Computed values

## Pt in #225
PBE results
average DOS within approximately ±0.2 eV of the Fermi level: 1.875 states/eV per atom
average Fermi velocity: 4.117 10⁵ m/s
Hill shear modulus: 53.39 GPa
aggregate Young's modulus Y (VRH): 149.5 GPa
elastic tensor component C<sub>11</sub>: 307.3 GPa
elastic tensor component C<sub>12</sub>: 220.8 GPa
expt.: shear modulus 64 GPa (fcc), Young's modulus 170 GPa (fcc), C11 346.7 GPa (fcc, 298 K), C12 250.7 GPa (single crystal, 300 K)

## As1 Ga1 In1 Sb1 in #25, uniaxial strain ε = -1% along [010]
PBE results
cell volume per atom: 30 Å³ per atom

## Hg3 Te4 Zn1 in #115
AM05 results
heat of formation: -0.2 eV per atom

## Nb1 O5 Ta1 in #11
PBEsol results
theoretical smallest valence-to-conduction band gap at the same k-point: 2.718 eV